Calculations on NbN (Fm-3m) (under a constant hydrostatic pressure of 8 GPa, in tension along [111], other stresses relaxed, stress and strain counted from the hydrostatic state) with r2SCAN (remark: in r2SCAN the structure is unstable, or nearly so, even before it's strained) yield a strain perpendicular to both the pulling direction and [1-10] at 1% axial extension of -0.4 %, a strain perpendicular to both the pulling direction and [1-10] at 2.5% axial extension of -1.0 %, a strain perpendicular to both the pulling direction and [1-10] at 5% axial extension of -1.9 %, a strain perpendicular to both the pulling direction and [1-10] at 7.5% axial extension of -2.8 %, a strain perpendicular to both the pulling direction and [1-10] at 10% axial extension of -3.7 % and a strain perpendicular to both the pulling direction and [1-10] at 10.6% axial extension of -4.0 %.
Calculations on Sn (I41/amd) (β-Sn structure, uniaxial tension along [001], other stress components relaxed) with r2SCAN yield a strain perpendicular to both the pulling direction and [100] at 1% axial extension of -0.3 % and a strain perpendicular to both the pulling direction and [100] at 2.5% axial extension of -0.6 %.
Calculations on CuI (F-43m) (tensile axis ∥ [110], all other σij = 0) with r2SCAN yield a [001] lateral strain at a longitudinal tensile strain of 1% of -0.7 %, a [001] lateral strain at a longitudinal tensile strain of 2.5% of -1.7 %, a [001] lateral strain at a longitudinal tensile strain of 5% of -3.6 %, a [001] lateral strain at a longitudinal tensile strain of 7.5% of -5.5 %, a [001] lateral strain at a longitudinal tensile strain of 10% of -7.4 % and a [001] lateral strain at a longitudinal tensile strain of 12.5% of -9.5 %.
Calculations on NiGe (Pnma) (MnP prototype, b < a < c setting, [100] tensile loading, other stresses relaxed to zero) with r2SCAN yield a [010] lateral strain at a longitudinal tensile strain of 1% of -0.6 %, a [010] lateral strain at a longitudinal tensile strain of 2.5% of -1.8 %, a [010] lateral strain at a longitudinal tensile strain of 5% of -3.8 %, a [010] lateral strain at a longitudinal tensile strain of 7.5% of -5.8 %, a [010] lateral strain at a longitudinal tensile strain of 10% of -7.9 % and a [010] lateral strain at a longitudinal tensile strain of 12.5% of -9.9 %.
With r2SCAN, we obtain for an ordered alloy with Si substituting for 1 of 16 Ge atoms in Ge (Fd-3m) (neutral Ge15Si supercell, space group R3m, uniaxial tension along [111], all other stress components relaxed) a strain perpendicular to both the pulling direction and [1-10] at 15% axial extension of -1.2 %, a strain perpendicular to both the pulling direction and [1-10] at 17.5% axial extension of -1.4 % and a strain perpendicular to both the pulling direction and [1-10] at 20% axial extension of -1.5 %.
Calculations on an ordered alloy with Zn substituting for 1 of 16 Mo atoms in Mo (Im-3m) (neutral Mo15Zn supercell, space group Pm-3m, uniaxial tension along [100], transverse stresses relaxed) with r2SCAN yield a strain perpendicular to both the pulling direction and [010] at 15% axial extension of -4.6 %.